Simulation summary

## H interstitial near the interface of pseudomorphic In$_{0.5}$Ga$_{0.5}$P with GaAs(001), 7.1 Å inside GaAs from interface 1, neighbours 1 As + 1 Ga (charge +1) and 1 Ga (charge -1)
hybrid DFT (HSE06) results
remark: one site in one model
net spin moment, q = -1: 0.00 μB
shortest bond length of the H atom, to Ga, charge state -1: 1.670 Å
intrinsic atomic orbital (IAO) partial charge of H in charge state -1: -0.19 e

## sublimation 1/2 Mg2(thd)2(dmamp)2(s) → MgC17H33NO3(g), P$\bar{1}$ molecular crystal with 1 formula unit in the primitive unit cell
rev-vdW-DF2 results
remark: this method missed its lab check on differences between like compounds
Δ_subE_ZPE: -4.1 kJ mol⁻¹